Calculated properties

| compound | space group | case | theory | remark | result |
|---|---|---|---|---|---|
| cubic BAs | #216 | point defect Ni_B, M_tot = 2 μ_B at q = -1, M_tot = 1 μ_B at q = -2 | HISS | such values missed their lab check | structural relaxation energy of the q = -1 state from the atomic positions of the q = -2 state 0.15 eV; dimensionless Huang–Rhys coupling constant S for the defect relaxing in charge state -1 from its charge -2 geometry 7.0; effective harmonic phonon energy of the q = -1 potential energy curve in the -1/-2 configuration coordinate diagram 21 meV; structural relaxation energy of the q = -2 state from the atomic positions of the q = -1 state 0.13 eV; dimensionless Huang–Rhys coupling constant S for the defect relaxing in charge state -2 from its charge -1 geometry 6.3; effective harmonic phonon energy of the q = -2 potential energy curve in the -1/-2 configuration coordinate diagram 20 meV |
| beta-Ga₂O₃ | - | point defect S_O, O sublattice position coordinated by 3 Ga atoms, mean separation 1.91 Å, total spin magnetization 1 μB (charge state +3), 0 μB (charge state +2) | HSE06 hybrid DFT | one charge is never the lowest (negative U); such values missed their lab check | structural relaxation energy of the q = +3 state from the atomic positions of the q = +2 state 1.06 eV; dimensionless Huang–Rhys coupling constant S for the defect relaxing in charge state +3 from its charge +2 geometry 31; effective harmonic phonon energy of the q = +3 potential energy curve in the +3/+2 configuration coordinate diagram 28 meV; structural relaxation energy of the q = +2 state from the atomic positions of the q = +3 state 1.21 eV; dimensionless Huang–Rhys coupling constant S for the defect relaxing in charge state +2 from its charge +3 geometry 34; effective harmonic phonon energy of the q = +2 potential energy curve in the +3/+2 configuration coordinate diagram 30 meV |
| zinc-blende InP | F-43m | Na on In's site, net spin 0 μB at charge 0 and 1 μB at charge -1 | HISS | the spin is unsure; such values missed their lab check | structural relaxation energy of the q = -1 state from the atomic positions of the q = 0 state 1.81 eV |
| wurtzite GaN | #186 | (Fe_Ga–Zn_Ga) defect complex, net magnetization 4 μB (q = 0), 5 μB (q = -1), metastable geometry for q = 0 | HISS | such values missed their lab check | structural relaxation energy of the q = 0 state from the atomic positions of the q = -1 state 0.49 eV; dimensionless Huang–Rhys coupling constant S for the defect relaxing in charge state 0 from its charge -1 geometry 14; effective harmonic phonon energy of the q = 0 potential energy curve in the 0/-1 configuration coordinate diagram 27 meV; structural relaxation energy of the q = -1 state from the atomic positions of the q = 0 state 0.70 eV; dimensionless Huang–Rhys coupling constant S for the defect relaxing in charge state -1 from its charge 0 geometry 16; effective harmonic phonon energy of the q = -1 potential energy curve in the 0/-1 configuration coordinate diagram 38 meV |
| rutile SnO₂ | - | point defect S_O, net magnetization 0 μB (q = +6), 1 μB (q = +5), metastable geometry for q = +5 | DD-r2SCAN | it has rearranged away from the named sites; one charge is never the lowest (negative U); the same atoms are lower as another defect; an unsure charge correction; such values missed their lab check | structural relaxation energy of the q = +6 state from the atomic positions of the q = +5 state 2.93 eV |
| monoclinic ZrO₂ | - | point defect Cᵢ, M_tot = 0 μ_B at q = +2, M_tot = 1 μ_B at q = +1 | r2SCAN meta-GGA | one charge is never the lowest (negative U); such values missed their lab check | structural relaxation energy of the q = +2 state from the atomic positions of the q = +1 state 1.51 eV; dimensionless Huang–Rhys coupling constant S for the defect relaxing in charge state +2 from its charge +1 geometry 30; effective harmonic phonon energy of the q = +2 potential energy curve in the +2/+1 configuration coordinate diagram 46 meV; structural relaxation energy of the q = +1 state from the atomic positions of the q = +2 state 1.11 eV; dimensionless Huang–Rhys coupling constant S for the defect relaxing in charge state +1 from its charge +2 geometry 21; effective harmonic phonon energy of the q = +1 potential energy curve in the +2/+1 configuration coordinate diagram 46 meV |
| bixbyite In₂O₃ | - | point defect C_O, M_tot = 1 μ_B at q = +3, M_tot = 0 μ_B at q = +2 | DD-r2SCAN | it has rearranged away from the named sites; a lower state was found; one charge is never the lowest (negative U); from an extrapolated curve; such values missed their lab check | structural relaxation energy of the q = +2 state from the atomic positions of the q = +3 state 1.05 eV; dimensionless Huang–Rhys coupling constant S for the defect relaxing in charge state +2 from its charge +3 geometry 50 |
| HfZrO₄ | #7 | point defect Ag_Hf, net magnetization 2 μB (q = +1), 1 μB (q = 0), metastable geometry for q = 0 | HISS | the same atoms are lower as another defect; such values missed their lab check | structural relaxation energy of the q = +1 state from the atomic positions of the q = 0 state 1.24 eV; dimensionless Huang–Rhys coupling constant S for the defect relaxing in charge state +1 from its charge 0 geometry 35; effective harmonic phonon energy of the q = +1 potential energy curve in the +1/0 configuration coordinate diagram 30 meV; structural relaxation energy of the q = 0 state from the atomic positions of the q = +1 state 1.37 eV; dimensionless Huang–Rhys coupling constant S for the defect relaxing in charge state 0 from its charge +1 geometry 37; effective harmonic phonon energy of the q = 0 potential energy curve in the +1/0 configuration coordinate diagram 33 meV |
| bixbyite Y₂O₃ | - | point defect Zn_Y, Y sublattice position coordinated by 6 O atoms, mean separation 2.28 Å, total spin magnetization 3 μB (charge state +2), 2 μB (charge state +1), metastable state of the +1 defect | DD-r2SCAN | the same atoms are lower as another defect; the spin is unsure; such values missed their lab check | structural relaxation energy of the q = +2 state from the atomic positions of the q = +1 state 1.32 eV; dimensionless Huang–Rhys coupling constant S for the defect relaxing in charge state +2 from its charge +1 geometry 48; effective harmonic phonon energy of the q = +2 potential energy curve in the +2/+1 configuration coordinate diagram 23 meV; structural relaxation energy of the q = +1 state from the atomic positions of the q = +2 state 1.35 eV; dimensionless Huang–Rhys coupling constant S for the defect relaxing in charge state +1 from its charge +2 geometry 48; effective harmonic phonon energy of the q = +1 potential energy curve in the +2/+1 configuration coordinate diagram 24 meV |
| sinoite (Si₂N₂O) | - | point defect O_N, net magnetization 0 μB (q = -1), 1 μB (q = -2), metastable geometry for q = -2 | r2SCAN meta-GGA | one charge is never the lowest (negative U); one charge would lose its carrier to a band; such values missed their lab check | structural relaxation energy of the q = -1 state from the atomic positions of the q = -2 state 1.83 eV; dimensionless Huang–Rhys coupling constant S for the defect relaxing in charge state -1 from its charge -2 geometry 49; effective harmonic phonon energy of the q = -1 potential energy curve in the -1/-2 configuration coordinate diagram 34 meV; effective harmonic phonon energy of the q = -2 potential energy curve in the -1/-2 configuration coordinate diagram 29 meV; emission bandwidth at 0 K for hole capture by a center of charge -2 0.64 eV |
| wurtzite AlN | - | point defect P_Al, M_tot = 1 μ_B at q = -1, M_tot = 0 μ_B at q = -2 | DD-r2SCAN | one charge is never the lowest (negative U); such values missed their lab check | structural relaxation energy of the q = -1 state from the atomic positions of the q = -2 state 0.94 eV; dimensionless Huang–Rhys coupling constant S for the defect relaxing in charge state -1 from its charge -2 geometry 16; effective harmonic phonon energy of the q = -1 potential energy curve in the -1/-2 configuration coordinate diagram 54 meV; structural relaxation energy of the q = -2 state from the atomic positions of the q = -1 state 1.02 eV; dimensionless Huang–Rhys coupling constant S for the defect relaxing in charge state -2 from its charge -1 geometry 17; effective harmonic phonon energy of the q = -2 potential energy curve in the -1/-2 configuration coordinate diagram 54 meV |
| h-BN | #194 | point defect O_N, M_tot = 0 μ_B at q = +1, M_tot = 1 μ_B at q = 0 | HISS | such values missed their lab check | structural relaxation energy of the q = +1 state from the atomic positions of the q = 0 state 1.69 eV; dimensionless Huang–Rhys coupling constant S for the defect relaxing in charge state +1 from its charge 0 geometry 29; effective harmonic phonon energy of the q = +1 potential energy curve in the +1/0 configuration coordinate diagram 55 meV; effective harmonic phonon energy of the q = 0 potential energy curve in the +1/0 configuration coordinate diagram 53 meV; emission bandwidth at 0 K for hole capture by a center of charge 0 0.80 eV |
| α-quartz SiO2 | P3221 | S on O's site next to interstitial H, net spin 1 μB at charge +2 and 0 μB at charge +1, in a metastable form at charge +1 | HSE06 hybrid DFT | the same atoms are lower as another defect; the pair isn't bound at some charges; such values missed their lab check | structural relaxation energy of the q = +2 state from the atomic positions of the q = +1 state 1.07 eV; dimensionless Huang–Rhys coupling constant S for the defect relaxing in charge state +2 from its charge +1 geometry 28; effective harmonic phonon energy of the q = +2 potential energy curve in the +2/+1 configuration coordinate diagram 29 meV; structural relaxation energy of the q = +1 state from the atomic positions of the q = +2 state 1.18 eV; dimensionless Huang–Rhys coupling constant S for the defect relaxing in charge state +1 from its charge +2 geometry 31; effective harmonic phonon energy of the q = +1 potential energy curve in the +2/+1 configuration coordinate diagram 30 meV |
| diamond cubic Si | Fd-3m | Ge on Si's site next to interstitial F, net spin 1 μB at charge 0 and 0 μB at charge -1, in a metastable form at charge -1 | r2SCAN meta-GGA | one charge is never the lowest (negative U); it has rearranged away from the named sites; the pair isn't bound at some charges; one charge would lose its carrier to a band; such values missed their lab check | structural relaxation energy of the q = 0 state from the atomic positions of the q = -1 state 0.13 eV; dimensionless Huang–Rhys coupling constant S for the defect relaxing in charge state 0 from its charge -1 geometry 11; effective harmonic phonon energy of the q = 0 potential energy curve in the 0/-1 configuration coordinate diagram 11 meV; effective harmonic phonon energy of the q = -1 potential energy curve in the 0/-1 configuration coordinate diagram 12 meV; emission bandwidth at 0 K for hole capture by a center of charge -1 0.11 eV |
| cubic BP | - | point defect Nb_B | HSE06 hybrid DFT | a charge may not be stable; unreliable, as a larger cell changes the relaxation energy greatly | relaxation energy for electron capture in charge state +1 0.42 eV; ⟨ħω⟩ (e⁻ capture, initial q = +1) 26 meV |
| corundum (Al₂O₃) | - | (C_Al–V_O) defect complex, M_tot = 1 μ_B at q = +2, M_tot = 0 μ_B at q = +1 | r2SCAN meta-GGA | one charge is never the lowest (negative U); a lower electronic state was found; such values missed their lab check | structural relaxation energy of the q = +2 state from the atomic positions of the q = +1 state 2.04 eV; structural relaxation energy of the q = +1 state from the atomic positions of the q = +2 state 3.22 eV |
| cubic GaAs | - | point defect Cᵢ, net magnetization 1 μB (q = +1), 2 μB (q = 0), metastable geometry for q = +1 | HSE06 hybrid DFT | the spin is unsure; such values missed their lab check | structural relaxation energy of the q = +1 state from the atomic positions of the q = 0 state 0.14 eV; dimensionless Huang–Rhys coupling constant S for the defect relaxing in charge state +1 from its charge 0 geometry 6.7; effective harmonic phonon energy of the q = +1 potential energy curve in the +1/0 configuration coordinate diagram 20 meV; structural relaxation energy of the q = 0 state from the atomic positions of the q = +1 state 0.16 eV; dimensionless Huang–Rhys coupling constant S for the defect relaxing in charge state 0 from its charge +1 geometry 7.1; effective harmonic phonon energy of the q = 0 potential energy curve in the +1/0 configuration coordinate diagram 21 meV |
| monoclinic HfO2 | P21/c | Sn on Hf's site next to interstitial Li, net spin 1 μB at charge 0 and 0 μB at charge -1, in a metastable form at charge 0 | HSE06 hybrid DFT | one charge is never the lowest (negative U); such values missed their lab check | structural relaxation energy of the q = 0 state from the atomic positions of the q = -1 state 1.17 eV; dimensionless Huang–Rhys coupling constant S for the defect relaxing in charge state 0 from its charge -1 geometry 24; effective harmonic phonon energy of the q = 0 potential energy curve in the 0/-1 configuration coordinate diagram 43 meV; structural relaxation energy of the q = -1 state from the atomic positions of the q = 0 state 1.13 eV; dimensionless Huang–Rhys coupling constant S for the defect relaxing in charge state -1 from its charge 0 geometry 24; effective harmonic phonon energy of the q = -1 potential energy curve in the 0/-1 configuration coordinate diagram 42 meV |
| cubic ZnSe | - | point defect Ge_Zn, M_tot = 0 μ_B at q = +2, M_tot = 1 μ_B at q = +1 | HISS | such values missed their lab check | structural relaxation energy of the q = +2 state from the atomic positions of the q = +1 state 0.63 eV; dimensionless Huang–Rhys coupling constant S for the defect relaxing in charge state +2 from its charge +1 geometry 27; effective harmonic phonon energy of the q = +2 potential energy curve in the +2/+1 configuration coordinate diagram 23 meV; structural relaxation energy of the q = +1 state from the atomic positions of the q = +2 state 0.66 eV; dimensionless Huang–Rhys coupling constant S for the defect relaxing in charge state +1 from its charge +2 geometry 31; effective harmonic phonon energy of the q = +1 potential energy curve in the +2/+1 configuration coordinate diagram 21 meV |
| rutile TiO2 | P42/mnm | Mo on Ti's site, net spin 1 μB at charge +1 and 2 μB at charge 0 | HISS | depends on the cell's size; such values missed their lab check | structural relaxation energy of the q = +1 state from the atomic positions of the q = 0 state 1.03 eV; dimensionless Huang–Rhys coupling constant S for the defect relaxing in charge state +1 from its charge 0 geometry 23; effective harmonic phonon energy of the q = +1 potential energy curve in the +1/0 configuration coordinate diagram 38 meV; structural relaxation energy of the q = 0 state from the atomic positions of the q = +1 state 1.08 eV; dimensionless Huang–Rhys coupling constant S for the defect relaxing in charge state 0 from its charge +1 geometry 26; effective harmonic phonon energy of the q = 0 potential energy curve in the +1/0 configuration coordinate diagram 35 meV |
| hexagonal La2O3 | P-3m1 | interstitial O, net spin 1 μB at charge +1 and 0 μB at charge 0 | HISS | one charge is never the lowest (negative U); such values missed their lab check | structural relaxation energy of the q = +1 state from the atomic positions of the q = 0 state 1.23 eV; dimensionless Huang–Rhys coupling constant S for the defect relaxing in charge state +1 from its charge 0 geometry 41; effective harmonic phonon energy of the q = +1 potential energy curve in the +1/0 configuration coordinate diagram 25 meV; structural relaxation energy of the q = 0 state from the atomic positions of the q = +1 state 1.42 eV; dimensionless Huang–Rhys coupling constant S for the defect relaxing in charge state 0 from its charge +1 geometry 45; effective harmonic phonon energy of the q = 0 potential energy curve in the +1/0 configuration coordinate diagram 28 meV |
| 4H-SiC | #186 | (Be_Si–Mg_Si) defect complex, h-site Si next to h-site Si, N↑ − N↓ equivalent to 1 μB with defect charge -1 and 0 μB with defect charge -2, not the ground-state form but a metastable one at charge -2 | HSE06 hybrid DFT | the spin is unsure; such values missed their lab check | structural relaxation energy of the q = -1 state from the atomic positions of the q = -2 state 0.35 eV; dimensionless Huang–Rhys coupling constant S for the defect relaxing in charge state -1 from its charge -2 geometry 5.2; effective harmonic phonon energy of the q = -1 potential energy curve in the -1/-2 configuration coordinate diagram 57 meV; structural relaxation energy of the q = -2 state from the atomic positions of the q = -1 state 0.41 eV; dimensionless Huang–Rhys coupling constant S for the defect relaxing in charge state -2 from its charge -1 geometry 5.8; effective harmonic phonon energy of the q = -2 potential energy curve in the -1/-2 configuration coordinate diagram 64 meV |
| monoclinic InGaZnO₄ | #10 | (Sn_In–Zn_Ga) defect complex, ordered cation arrangement, at the In site with 6 O nearest neighbours, mean distance 2.19 Å, net magnetization 1 μB in charge state +1 and 0 μB in charge state 0 | r2SCAN meta-GGA | one charge would lose its carrier to a band; from an extrapolated curve; such values missed their lab check | structural relaxation energy of the q = +1 state from the atomic positions of the q = 0 state 0.34 eV; dimensionless Huang–Rhys coupling constant S for the defect relaxing in charge state +1 from its charge 0 geometry 6.6 |
| B4 ZnO | - | point defect Cu_Zn, M_tot = 2 μ_B at q = +1, M_tot = 1 μ_B at q = 0 | DD-r2SCAN | from an extrapolated curve; such values missed their lab check | structural relaxation energy of the q = +1 state from the atomic positions of the q = 0 state 0.70 eV; dimensionless Huang–Rhys coupling constant S for the defect relaxing in charge state +1 from its charge 0 geometry 16 |